First-principles data

At the r2SCAN meta-GGA level, YSc₂Al₂N₅ (No. 160) shows a ΔHf of -1.72 eV per atom.
At the r2SCAN+D4 level, KBeN (No. 64) (remark: doubtful) shows a hole eff. mass (directional harmonic avg.) of 1.175 m_e.
At the r2SCAN meta-GGA level, Pt₂Pd₂GeSi₃ (No. 6) shows a cell volume per atom of 15.3 Å3/atom.
At the DFT-LDA level, LiInS2 (P3m1) shows a ΔHf of -0.99 eV per atom.